Calculated properties

Crystal & Symmetry & Functional & Net moment [μB per atom] \\
\hline
Ni$_{6}$MnZr & P4/mmm, no. 123 & r2SCAN meta-GGA & 0.73 \\
molybdenum triiodide (MoI$_{3}$) & P6$_{3}$/mcm, no. 193 & r2SCAN+U+rVV10 & 0.00 \\
NiCeBaS$_{3}$ & Cmcm, no. 63 & r2SCAN meta-GGA & 0.00 \\
Fe$_{2}$MnMgC & P4/mmm, no. 123 & r2SCAN meta-GGA & 0.00 \\
MnLi$_{5}$OF$_{5}$ & P$\bar{6}$m2, no. 187 & r2SCAN+U & 0.00 \\
Li2AgTiF8 & Cmmm & r2SCAN meta-GGA & 0.00 \\
Mn$_{2}$LaGeP & I4mm, no. 107 & r2SCAN meta-GGA & 0.00 \\
monoclinic UFeGe & P21/m & r2SCAN meta-GGA & 0.00 \\
EuCrP$_{2}$O$_{8}$ & C2/c, no. 15 & r2SCAN+U & 0.75 \\
AuTi$_{2}$O & Cmcm, no. 63 & r2SCAN meta-GGA & 0.00 \\
Ti6AuSn & Pm-3 & r2SCAN meta-GGA & 0.00 \\
Li2AcPuF8 & I-4 & r2SCAN+U & 0.42 \\
SnMn$_{2}$Sc$_{6}$ & Immm, no. 71 & r2SCAN meta-GGA & 0.00 \\
MgRh2Pt8 & C2/m & r2SCAN meta-GGA & 0.14 \\
KPbCeBr6 & P-31c & r2SCAN+U & 0.11 \\
Mo$_{2}$FeCsO$_{8}$ & P$\bar{3}$, no. 147 & r2SCAN+U & 0.00 \\